{"formula": "Ge2Si2C", "sg": "#8", "case": "neutral germanium vacancy (next to 1 C), 50 atoms per supercell", "xc": "r2SCAN+SOC", "density of states N(E) averaged over approximately E_F ± 0.4 eV [states/eV per atom]": 0.144}
{"formula": "MgRh6SiAs3", "sg": "#187", "xc": "r2SCAN meta-GGA", "density of states N(E) averaged over approximately E_F ± 0.4 eV [states/eV per atom]": 0.430}